Calculated properties

monoclinic Au4ZnAl (C2/c) was studied in DFT (r2SCAN), where its computed band gap equals 0.00 eV. orthorhombic NaTiVS3 (Cmcm) was studied in hybrid DFT (HSE06), where its computed band gap equals 0.30 eV.